Calculated properties

r2SCAN+rVV10 gives HNEtMe adsorbed on bare CoSi2(111), ending in a Si-Co-Si trilayer (coverage 0.91 per nm², intact) a shortest N_ads–Si_surf bond distance of 1.96 Å, a largest change in carbon-nitrogen bond length on adsorption of 0.046 Å, a largest change in carbon-hydrogen bond length on adsorption of -0.016 Å and a largest change in nitrogen-hydrogen bond length on adsorption of 0.010 Å.
rev-vdW-DF2 predicts that SiF3N(CH3)2 adsorbed on Si-terminated PtSi(011) (axes b < a < c) has a smallest bond length between N of the adsorbate and Si of the surface of 2.06 Å, a d_C–N of the adsorbed species of 1.51 Å, a d_N–Si of the adsorbed species of 1.79 Å and a longest Si–F bond in the adsorbed species of 1.58 Å.
r2SCAN+rVV10 predicts that benzotriazole adsorbed on dried amorphous SiO2, with strained, exposed Si and 1.4 free OH per nm² (coverage 0.69 per nm², intact) (remark: one small patch, and a learned potential made the glass; the surface is metastable, as it has a lower form) has a shortest N_ads–Si_surf bond distance of 1.89 Å and a largest change in d(N–N) from the free to the adsorbed molecule of -0.034 Å.
rev-vdW-DF2 predicts that surface-bound SiBrN(CH3)2 on silicon-terminated C54-TiSi2(111) has a smallest bond length between N of the adsorbate and Si of the surface of 2.06 Å, a smallest bond length between Si of the adsorbate and Ti of the surface of 2.43 Å, a shortest adsorbate-surface Si-Si bond length of 2.49 Å, a d_C–N of the adsorbed species of 1.48 Å, a d_N–Si of the adsorbed species of 1.86 Å and a d_Si–Br of the adsorbed species of 2.27 Å.
rev-vdW-DF2 gives atomic N adsorbed on Co/Si-terminated CoSi(100) precovered with 9.4 SiCl per nm² (1.17 nm² cell) a smallest bond length between N of the adsorbate and Si of the surface of 1.74 Å and a smallest bond length between N of the adsorbate and Co of the surface of 1.88 Å.
rev-vdW-DF2 predicts that SiCl3N(CH3)2 on Si-terminated tetragonal MoSi2(112) has a smallest bond length between N of the adsorbate and Si of the surface of 2.19 Å, a d_C–N of the adsorbed species of 1.50 Å, a d_N–Si of the adsorbed species of 1.79 Å and a longest Si–Cl bond in the adsorbed species of 2.05 Å.
rev-vdW-DF2 predicts that pyridine adsorbed on bare NiSi(010), in the setting Pnma, whose b is the shortest axis (coverage 0.89 per nm², intact) (remark: may include a relaxation of the slab itself; the thin slab distorts; the surface is metastable, as it has a lower form) has a shortest N_ads–Si_surf bond distance of 1.83 Å.
rev-vdW-DF2 predicts that NO(ads) on NbSi2(10-12) with Si termination (remark: the surface itself rearranges; some starts fell apart, so it may be short-lived) has a smallest bond length between N of the adsorbate and Si of the surface of 1.82 Å, a smallest bond length between N of the adsorbate and Nb of the surface of 2.09 Å, a smallest bond length between O of the adsorbate and Nb of the surface of 2.17 Å and a d_N–O of the adsorbed species of 1.41 Å.
r2SCAN+rVV10 predicts that BuNH2 adsorbed on Si(100)-(2×1), with one Cl on each dimer atom (coverage 0.85 per nm², intact) has a shortest N_ads–Si_surf bond distance of 1.95 Å, a d_min(H···Cl) for N-H···Cl hydrogen bonds donated by the adsorbate of 2.48 Å, a largest change in carbon-nitrogen bond length on adsorption of 0.036 Å, a largest change in d(C–C) from the free to the adsorbed molecule of -0.010 Å and a largest change in nitrogen-hydrogen bond length on adsorption of 0.010 Å.
rev-vdW-DF2 predicts that N(CH3)2 on Ru/Si-terminated RuSi(110) (CsCl prototype) has a smallest bond length between N of the adsorbate and Si of the surface of 1.86 Å, a smallest bond length between N of the adsorbate and Ru of the surface of 2.34 Å, a longest C–H bond in the adsorbed species of 1.11 Å and a longest C–N bond in the adsorbed species of 1.48 Å.
rev-vdW-DF2 predicts that atomic N adsorbed on Si-terminated ZrSi2(021) (axes c < a < b) has a smallest bond length between N of the adsorbate and Si of the surface of 1.78 Å and a smallest bond length between N of the adsorbate and Zr of the surface of 2.27 Å.
rev-vdW-DF2 gives adsorbed SiI3N(C(CH3)(NCH3))(CH3) on the Si-terminated NiSi2(111) surface (remark: a lower, chelated state may have been missed) a smallest bond length between N of the adsorbate and Si of the surface of 1.94 Å, a longest C–N bond in the adsorbed species of 1.48 Å, a C–C bond length in the adsorbate of 1.50 Å, a d_N–Si of the adsorbed species of 1.81 Å and a longest Si–I bond in the adsorbed species of 2.48 Å.